Task: estimate the transition-state theory on r2SCAN+rVV10 result for the reaction SiHCl3(g) → SiCl3* + H* (dissociative adsorption) at the two atoms of one dimer (bare Si and bare Si) on clean Si(001)-2×1 (2.36 nm² cell) (remark: this method missed its lab check on barriers).
Answer: log10(k/s⁻¹) from the adsorbed state at 800 °C 10.6 and log10(k/s⁻¹) from the adsorbed state at 1000 °C 10.8